First-principles data

Calculations on monoclinic MgZn<sub>5</sub>S<sub>3</sub>Se<sub>3</sub> in Pm, No. 6 with DFT-HSE06 yield a computed maximum bandgap in the neighbourhood of the Fermi energy of 2.878 eV and a computed electronic gap between occupied and empty levels of 2.878 eV.

With vdW-DF-cx, we obtain for the (10-10) facet of hexagonal Y<sub>3</sub>NiIn<sub>5</sub> in P-62m, No. 189 (film 6.4 angstroms in thickness) an E<sub>vac</sub> − E<sub>F</sub> of 3.3 eV.

With HSEsol, we obtain for the (100) surface of AgZnPO4 in I-4 (10.2 Å film) an E<sub>vac</sub> − E<sub>CBM</sub> of 4.3 eV.

Calculations on the (10-10) facet of hexagonal YCoGa in P-62m, No. 189 (film 17.9 angstroms in thickness) with DFT-PBEsol yield a surface energy σ of 1.7 J/m².

Calculations on copper incorporated on the scandium sublattice (CuSc) in hexagonal scandium monotelluride in P6<sub>3</sub>/mmc, No. 194 (1/16 substitution) with DFT-r2SCAN yield a DOS within ~0.4 eV of E<sub>F</sub> of 0.602 states/eV per atom.

With DFT-HSE06, we obtain for the (100) facet of tetragonal CaInN in P4/nmm, No. 129 (film 10.9 angstroms in thickness) (remark: doubtful: it includes the strain energy of another functional's geometry) a surface energy σ of 0.9 J/m².

With PET-OMat-S (machine-learned potential), we obtain for strontium incorporated on the barium sublattice (SrBa) in hexagonal BaPd<sub>5</sub> in P6/mmm, No. 191 (1/6 substitution) a substitution energy E<sub>sub</sub> of -0.2 eV.

Calculations on orthorhombic ZrRhPdAu in Pmmm, No. 47 with DFT-r2SCAN yield a cell length a of 3.832 angstrom, a unit cell dimension b of 4.014 angstrom and a c of 4.233 angstrom.

With DFT-r2SCAN, we obtain for lithium incorporated on the zinc sublattice (LiZn) in tetragonal NbPd<sub>5</sub>Zn in P4/mmm, No. 123 (1/4 substitution) a cell length a of 3.981 angstrom, a c of 6.864 angstrom, an average distance from the dopant site to its 8 nearest neighbors of 2.509 angstrom and a volume change per atom of -0.656 %.

With HSE12, we obtain for ScHfTe4 in P2/m a computed band gap of 0.0 eV.

With SCAN+rVV10, we obtain for MgCd2HgTe4 in I-4 an average volume per atom of 34 Å3/atom.

With DFT-r2SCAN, we obtain for lithium incorporated on the copper sublattice (LiCu) in cubic Ir<sub>7</sub>Cu in Fm-3m, No. 225 (1/4 substitution) a substitution energy E<sub>sub</sub> of -1.3 eV.

With SevenNet-l3i5 (machine-learned potential), we obtain for orthorhombic Nb<sub>3</sub>FeNi in Fmmm, No. 69 an E<sub>f</sub> of 0.0 eV atom⁻¹.

Calculations on the (101) facet of tetragonal La<sub>3</sub>Ti<sub>2</sub>N<sub>6</sub> in I4/mmm, No. 139 (film 11.6 angstroms in thickness) with r²SCAN+SOC yield an E<sub>vac</sub> − E<sub>F</sub> of 4.2 eV.

With DFT-r2SCAN, we obtain for the (110) facet of monoclinic In<sub>3</sub>Se<sub>2</sub>S<sub>2</sub> in C2/m, No. 12 (film 7.4 angstroms in thickness) a DOS within ~0.2 eV of E<sub>F</sub> of 0.398 states/eV per atom.

With DFT-HSE06, we obtain for the (10-10) facet of hexagonal YPt<sub>2</sub>Ge in P6<sub>3</sub>/mmc, No. 194 (film 15.0 angstroms in thickness) a computed band gap of 0.0 eV.